Compound	System	Functional	Calculated smallest direct gap [eV]
WTe2 (tungsten(IV) telluride)	nanosheet	DFT (PBE)	1.234